Simulation summary

r²SCAN+rVV10 predicts that monoclinic CaY₅Te₆ in #12 has an elastic constant (C44) of 52.7 GPa, an elastic constant (C55) of 53.3 GPa, an elastic constant (C66) of 32.7 GPa, an elastic constant (C15) of -28.1 GPa, an elastic constant (C25) of 28.7 GPa and an elastic constant (C35) of -0.4 GPa. r²SCAN+rVV10 gives monoclinic Ba₇Sb₄O in #12 an elastic constant (C11) of 43.2 GPa, an elastic constant (C12) of 15.5 GPa, an elastic constant (C13) of 13.9 GPa, an elastic constant (C22) of 43.9 GPa, an elastic constant (C23) of 24.8 GPa and an elastic constant (C33) of 38.4 GPa. r²SCAN+U predicts that triclinic MgNi₄CoO₈ in #2 has an elastic constant (C44) of 74.9 GPa, an elastic constant (C55) of 86.7 GPa, an elastic constant (C66) of 86.7 GPa, an elastic constant (C14) of 8.6 GPa, an elastic constant (C15) of -0.4 GPa and an elastic constant (C16) of -0.9 GPa. DFT (r2SCAN) predicts that tetragonal CaPd₂Ga₂ in #129 has an elastic constant (C11) of 101 GPa, an elastic constant (C12) of 83.1 GPa, an elastic constant (C13) of 93.5 GPa, an elastic constant (C33) of 129 GPa, an elastic constant (C44) of 34.2 GPa and an elastic constant (C66) of 28.1 GPa. DFT (r2SCAN) gives La2Ru2Si2C in C2/m an elastic constant (C44) of 73.7 GPa, an elastic constant (C55) of 34.4 GPa, an elastic constant (C66) of 57.9 GPa, an elastic constant (C15) of 0.7 GPa, an elastic constant (C25) of 10.1 GPa and an elastic constant (C35) of -24.1 GPa. DFT (r2SCAN) gives orthorhombic Y₃O₄Br in #63 an elastic constant (C44) of 31.0 GPa, an elastic constant (C55) of 71.4 GPa and an elastic constant (C66) of 13.9 GPa. DFT (r2SCAN) gives V4Cr3Rh in P4/mmm an elastic constant (C11) of 261 GPa, an elastic constant (C12) of 126 GPa, an elastic constant (C13) of 58.5 GPa, an elastic constant (C33) of 332 GPa, an elastic constant (C44) of 77.4 GPa and an elastic constant (C66) of 129 GPa. DFT (r2SCAN) gives orthorhombic NdNiGe₂ in #63 an elastic constant (C11) of 155 GPa, an elastic constant (C12) of 74.2 GPa, an elastic constant (C13) of 66.4 GPa, an elastic constant (C22) of 176 GPa, an elastic constant (C23) of 89.4 GPa and an elastic constant (C33) of 169 GPa. DFT (r2SCAN) gives Ba7H12Br2 in P-6 an elastic constant (C11) of 53.4 GPa, an elastic constant (C12) of 17.8 GPa, an elastic constant (C13) of 20.0 GPa, an elastic constant (C33) of 64.1 GPa and an elastic constant (C44) of 22.8 GPa. DFT (r2SCAN) gives monoclinic Pd₂RhTe₄ in #12 an elastic constant (C11) of 132 GPa, an elastic constant (C12) of 71.7 GPa, an elastic constant (C13) of 57.8 GPa, an elastic constant (C22) of 142 GPa, an elastic constant (C23) of 76.3 GPa and an elastic constant (C33) of 136 GPa. DFT (r2SCAN) predicts that monoclinic Ca₂RuSbO₆ in #14 has an elastic constant (C44) of 85.3 GPa, an elastic constant (C55) of 63.3 GPa, an elastic constant (C66) of 81.6 GPa, an elastic constant (C15) of 3.2 GPa, an elastic constant (C25) of -5.4 GPa and an elastic constant (C35) of 19.9 GPa. DFT (r2SCAN) gives orthorhombic La₂Pt₈As in #38 an elastic constant (C11) of 278 GPa, an elastic constant (C12) of 117 GPa, an elastic constant (C13) of 137 GPa, an elastic constant (C22) of 228 GPa, an elastic constant (C23) of 138 GPa and an elastic constant (C33) of 247 GPa.